Simulation summary

Formula & Symmetry & Functional & Spin splitting of the valence band [meV] & Spin-splitting coefficient α$_{VB}$ [eV Å] & Conduction-band spin splitting [meV] & Spin-splitting strength α in the conduction band [eV Å] \\
\hline
KAsH & C2/m & r2SCAN + SOC & 0.00 & 0.00 & 0.00 & 0.00 \\